Simulation summary

compound & system & method & remark & valence band offset relative to the wurtzite phase (anion-aligned) [eV] & CBM offset from the wurtzite phase with alignment at the anions [eV] \\
\hline
sphalerite-type AlN with 2.08% Mg occupancy of the cation sites and 2.08% O occupancy of the anion sites & relaxed lattice parameters and positions (zero stress), one Al$_{47}$MgN$_{47}$O SQS, no configurational averaging & HSE06 on r2SCAN+rVV10 geometries & not checked against measurements & -0.04 & -1.17 \\
zinc-blende-type AlN alloyed with Zn and Zr at cation fractions of 8.33% and 8.33%, respectively & relaxed lattice parameters and positions (zero stress), one Al$_{40}$Zn$_4$Zr$_4$N$_{48}$ SQS, no configurational averaging & HSE06 on r2SCAN+rVV10 geometries & not checked against measurements & 0.25 & -0.24 \\
h-BN-like ZnO with 41.7% Cd substitution on the cation sublattice, layers constrained to be planar & relaxed lattice parameters and positions (zero stress), one Zn$_{28}$Cd$_{20}$O$_{48}$ SQS, no configurational averaging & HSE06 on r2SCAN+rVV10 geometries & not checked against measurements & -0.01 & 0.03 \\
zinc blende GaN with Be on 6.25% of the cation sites and compensating vacancies on 2.08% of the N sites & stress-free, one quasi-random Ga45Be3N47 cell & HSE06 on r2SCAN+rVV10 geometries & not checked against measurements & -0.01 & 0.17 \\
zinc blende Al0.75Sc0.25N with Mg on 4.17% of the cation sites and O on 4.17% of the anion sites & stress-free, one quasi-random Al34Sc12Mg2N46O2 cell & HSE06 on r2SCAN+rVV10 geometries & not checked against measurements & -0.22 & -0.80 \\
ZB GaN containing 66.7% scandium (cation basis) & relaxed lattice parameters and positions (zero stress), one Sc$_{32}$Ga$_{16}$N$_{48}$ SQS, no configurational averaging & HSE06 on r2SCAN+rVV10 geometries & not checked against measurements & -1.21 & 0.01 \\
ZB Al$_{0.75}$Sc$_{0.25}$N containing 8.33% boron (cation basis) & relaxed lattice parameters and positions (zero stress), one Al$_{32}$Sc$_{12}$B$_4$N$_{48}$ SQS, no configurational averaging & HSE06 on r2SCAN+rVV10 geometries & not checked against measurements & -0.22 & -0.46 \\
zinc-blende-type AlN alloyed with Zn and Zr at cation fractions of 16.7% and 16.7%, respectively & relaxed lattice parameters and positions (zero stress), one Al$_{32}$Zn$_8$Zr$_8$N$_{48}$ SQS, no configurational averaging & HSE06 on r2SCAN+rVV10 geometries & not checked against measurements & -0.37 & -0.36 \\
rock-salt ZnO with 2.08% Ti substitution and 2.08% compensating cation vacancies (both per cation site) & relaxed lattice parameters and positions (zero stress), one Zn$_{46}$TiO$_{48}$ SQS, no configurational averaging & HSE06 on r2SCAN+rVV10 geometries & not checked against measurements & -0.10 & 0.25 \\
zinc blende AlN with Ca on 4.17% of the cation sites and Ti on 4.17% of the cation sites & stress-free, one quasi-random Al44Ca2Ti2N48 cell & HSE06 on r2SCAN+rVV10 geometries & not checked against measurements & 0.56 & -0.47 \\
Ca/Ge co-doped rocksalt GaN with 8.33% Ca and 8.33% Ge on the cation sites & relaxed lattice parameters and positions (zero stress), one Ga$_{40}$Ca$_4$Ge$_4$N$_{48}$ SQS, no configurational averaging & HSE06 on r2SCAN+rVV10 geometries & not checked against measurements & 0.00 & -0.45 \\
layered hexagonal polymorph of AlN (kept unbuckled) containing 4.17% magnesium in its cation sublattice and 4.17% oxygen in its anion sublattice & relaxed lattice parameters and positions (zero stress), one Al$_{46}$Mg$_2$N$_{46}$O$_2$ SQS, no configurational averaging & HSE06 on r2SCAN+rVV10 geometries & not checked against measurements & 1.06 & 0.37 \\
layered hexagonal (held flat) AlN with B on 8.33% of the cation sites and Lu on 8.33% of the cation sites & stress-free, one quasi-random Al40B4Lu4N48 cell & HSE06 on r2SCAN+rVV10 geometries & not checked against measurements & 0.95 & -0.03 \\
layered hexagonal (held flat) AlN with Sc on 8.33% of the cation sites & stress-free, one quasi-random Al44Sc4N48 cell & HSE06 on r2SCAN+rVV10 geometries & not checked against measurements & 1.25 & -0.06 \\
rock salt GaN with Mg on 25% of the cation sites and Nb on 12.5% of the cation sites & stress-free, one quasi-random Ga30Mg12Nb6N48 cell & HSE06 on r2SCAN+rVV10 geometries & not checked against measurements & -0.29 & -0.11 \\
zinc-blende-type GaN alloyed with Ca and Zr at cation fractions of 16.7% and 16.7%, respectively & relaxed lattice parameters and positions (zero stress), one Ga$_{32}$Ca$_8$Zr$_8$N$_{48}$ SQS, no configurational averaging & HSE06 on r2SCAN+rVV10 geometries & not checked against measurements & -0.24 & -0.06 \\
layered hexagonal (held flat) Al0.67Sc0.33N with O on 6.25% of the anion sites and compensating vacancies on 2.08% of the cation sites & stress-free, one quasi-random Al31Sc16N45O3 cell & HSE06 on r2SCAN+rVV10 geometries & not checked against measurements & 1.03 & -0.43 \\
layered hexagonal (held flat) Al0.83Sc0.17N with Lu on 12.5% of the cation sites & stress-free, one quasi-random Al34Sc8Lu6N48 cell & HSE06 on r2SCAN+rVV10 geometries & not checked against measurements & 1.34 & -0.38 \\
rock-salt Al$_{0.75}$Sc$_{0.25}$N with 18.8% Ge substitution and 6.25% compensating cation vacancies (both per cation site) & relaxed lattice parameters and positions (zero stress), one Al$_{24}$Sc$_{12}$Ge$_9$N$_{48}$ SQS, no configurational averaging & HSE06 on r2SCAN+rVV10 geometries & not checked against measurements & 0.23 & -0.45 \\
rocksalt AlN co-doped with 4.17% Ca on the cation sublattice and 4.17% O on the anion sublattice & relaxed lattice parameters and positions (zero stress), one Al$_{46}$Ca$_2$N$_{46}$O$_2$ SQS, no configurational averaging & HSE06 on r2SCAN+rVV10 geometries & not checked against measurements & 0.64 & 1.21 \\
(Mg, Zr) co-doped layered hexagonal GaN with 8.33% Mg and 8.33% Zr on the cation sites, layers held flat & relaxed lattice parameters and positions (zero stress), one Ga$_{40}$Mg$_4$Zr$_4$N$_{48}$ SQS, no configurational averaging & HSE06 on r2SCAN+rVV10 geometries & not checked against measurements & 0.55 & -0.01 \\
h-BN-like Al$_{0.75}$Sc$_{0.25}$N with 16.7% Y substitution on the cation sublattice, layers constrained to be planar & relaxed lattice parameters and positions (zero stress), one Al$_{28}$Sc$_{12}$Y$_8$N$_{48}$ SQS, no configurational averaging & HSE06 on r2SCAN+rVV10 geometries & not checked against measurements & 1.12 & -0.54 \\
Zn/Si co-doped rocksalt AlN with 16.7% Zn and 16.7% Si on the cation sites & relaxed lattice parameters and positions (zero stress), one Al$_{32}$Zn$_8$Si$_8$N$_{48}$ SQS, no configurational averaging & HSE06 on r2SCAN+rVV10 geometries & not checked against measurements & 0.15 & 0.44 \\
sphalerite-type AlN with 8.33% Ca occupancy of the cation sites and 8.33% O occupancy of the anion sites & relaxed lattice parameters and positions (zero stress), one Al$_{44}$Ca$_4$N$_{44}$O$_4$ SQS, no configurational averaging & HSE06 on r2SCAN+rVV10 geometries & not checked against measurements & -0.14 & -0.74 \\
ZB AlN containing 16.7% boron (cation basis) & relaxed lattice parameters and positions (zero stress), one Al$_{40}$B$_8$N$_{48}$ SQS, no configurational averaging & HSE06 on r2SCAN+rVV10 geometries & not checked against measurements & -0.80 & -1.05 \\
(Sr, Sn) co-doped layered hexagonal AlN with 4.17% Sr and 4.17% Sn on the cation sites, layers held flat & relaxed lattice parameters and positions (zero stress), one Al$_{44}$Sr$_2$Sn$_2$N$_{48}$ SQS, no configurational averaging & HSE06 on r2SCAN+rVV10 geometries & not checked against measurements & 0.62 & 0.13 \\
Zn/Hf co-doped rocksalt AlN with 25% Zn and 25% Hf on the cation sites & relaxed lattice parameters and positions (zero stress), one Al$_{24}$Zn$_{12}$Hf$_{12}$N$_{48}$ SQS, no configurational averaging & HSE06 on r2SCAN+rVV10 geometries & not checked against measurements & -0.08 & -0.28 \\
rock-salt Ga$_{0.75}$Sc$_{0.25}$N doped with 12.5 at.% In (cation basis) & relaxed lattice parameters and positions (zero stress), one Ga$_{30}$Sc$_{12}$In$_6$N$_{48}$ SQS, no configurational averaging & HSE06 on r2SCAN+rVV10 geometries & not checked against measurements & 0.54 & -0.16 \\
B3 (zinc blende) AlN containing 6.25 at.% substitutional Zn (cation-site basis) and 2.08% compensating V_N (N-site basis) & relaxed lattice parameters and positions (zero stress), one Al$_{45}$Zn$_3$N$_{47}$ SQS, no configurational averaging & HSE06 on r2SCAN+rVV10 geometries & not checked against measurements & 0.06 & -0.35 \\
rock-salt AlN doped with 33.3 at.% In (cation basis) & relaxed lattice parameters and positions (zero stress), one Al$_{32}$In$_{16}$N$_{48}$ SQS, no configurational averaging & HSE06 on r2SCAN+rVV10 geometries & not checked against measurements & 0.58 & 1.14 \\
ZB Ga$_{0.75}$Sc$_{0.25}$N containing 12.5% lutetium (cation basis) & relaxed lattice parameters and positions (zero stress), one Ga$_{30}$Sc$_{12}$Lu$_6$N$_{48}$ SQS, no configurational averaging & HSE06 on r2SCAN+rVV10 geometries & not checked against measurements & -0.19 & -0.19 \\
ZB AlN containing 25% antimony (cation basis) & relaxed lattice parameters and positions (zero stress), one Al$_{36}$Sb$_{12}$N$_{48}$ SQS, no configurational averaging & HSE06 on r2SCAN+rVV10 geometries & not checked against measurements & -0.12 & -0.32 \\